| compound | system | functional | remark | result |
|---|---|---|---|---|
| *CH3CC + *O → *CH2CC + *OH on Mo(321) | - | r2SCAN+rVV10//rev-vdW-DF2 | not checked against measurements | ΔrE for separately adsorbed species 0.54 eV |
| clean Ru(0001) | reaction [C5H7O2]* + RuCpEt(CO)2 → [C5H7O2]Ru(C5H5)Et(CO)* + CO (RuCpEt(CO)2 = dicarbonyl(cyclopentadienyl)(ethyl)ruthenium) at a full inhibitor layer of acetylacetone (enol) (bound by Hacac → C5H7O2* + ½ H2; 2.5 per nm²), less one molecule per cell,, surface cell area 1.57 nm² | optB88-vdW//r2SCAN+rVV10 | not checked against measurements | net reaction energy with reactants and products at infinite separation 0.70 eV |